First-principles data

crystal; space group; functional; result; measured
BaAg₂SnTeS₃; P1, no. 1; r²SCAN+rVV10; "bandgap pressure coefficient αP -48.5 meV/GPa; calculated band gap volume deformation potential 1.45 eV; B 29.9 GPa"; -
LiTaO₃; Pnma, no. 62; DFT (r2SCAN); "energy above the convex hull 23 meV/atom; cohesive energy of the solid 6.53 eV/atom; ρ 7.42 g/cm^3; energy of formation including the spin-orbit interaction -2.920 eV/atom"; "LiTaO3 (hexagonal, R3c): formation enthalpy = -1419.2 kJ/mol (298 K); LiTaO3 (trigonal (3m), R3c): density = 7.46 g/cm³ (single crystal)"